rhombohedral As₂Ba₃O₈ (space group R-3m, No. 166) (lattice parameters set to Ba₃V₂O₈ values) was studied in LDA, where its theoretical min. direct gap equals 4.412 eV. Cu3N (space group Pm-3m) was studied in HISS, where its theoretical min. direct gap equals 2.029 eV. In experiments on Cu3N (Pm-3m), the smallest direct gap is 2.21 eV (film, deposited in pure N2 at 3.5 Pa, Tauc plot).